[DFT-LDA] Y4Ga3Al (Pmm2), neutral Al-on-Y antisite (next to 2 Al and 5 Ga), 32-atom cell, from the pure elements (remark: doubtful: it includes the strain energy of another functional's geometry): formation energy = 1.85 eV
[r²SCAN] Ag1 Cu1 In2 Ni2(11-20) surface (P3m1), 8.7 Å slab: mean NN distance = 2.557 Å, slab thickness between the outermost nuclei = 8.318 Å, smallest interatomic separation = 2.442 Å
[r2SCAN+SOC] Al3 Hf3 Ni2 Pd1 (P-62m): DOS near E_F (about ±0.4 eV) = 0.410 states/eV per atom
[r2SCANh] rhombohedral BiAlO3 (R3c), Er substituting for Bi, 1 in 8: calculated energy gap between occupied and unoccupied states = 4.185 eV, total magnetic moment per cell = 3 μ_B, highest spin magnetic moment among all atomic sites = 2.975 μ_B